{"compound": "Ti3AlP4", "space_group": "P-3m1", "method": "r2SCAN+rVV10", "volume [Å³/atom]": 16.5}
{"compound": "HgGaBiSe", "space_group": "No. 186", "method": "r2SCAN+rVV10", "net magnetic moment [μB/atom]": 0.00}